According to DFT (r2SCAN), W-site Hf in amorphous W$_{4}$N (averaged over sites) (remark: not checked against measurements; a learned potential made the glass) has a substitutional formation energy referenced to bulk Hf and bulk W of -0.40 eV.
According to rev-vdW-DF2, Rh_Ta in ε-TaN(10$\bar{1}$1) (N termination, site depth 0.6 Å) (remark: this method missed its lab check on pure metals) has a Rh_Ta defect formation energy with chemical potentials from solid Rh and solid Ta of 1.67 eV.
At the rev-vdW-DF2 level, In substituting for one Ti atom at a depth of 3.1 Å in Si/Ti-terminated TiSi(210) (in the b < c < a setting) (remark: this method missed its lab check on pure metals) shows a formation energy of substitutional In at the Ti site relative to InH$_{3}$(g) − 3/2 H$_{2}$(g) and Ti(s) of 1.44 eV and a ΔE$_{seg}$ (this site minus the equivalent site at 5.1 Å depth) of -0.51 eV.
According to RPBE on rescaled rev-vdW-DF2 geometries, the H_Si defect 4.2 Å beneath the Si-terminated MnP-type RhSi(011) surface (lattice parameters b < a < c, off-centre H in the vacancy, with vacancy formation) (remark: the same calculation in rev-vdW-DF2 missed its lab check on pure metals) has an E$_{f}$(H_Si) with μ_H = ½ E(H$_{2}$, g) and μ_Si from bulk Si of 2.56 eV.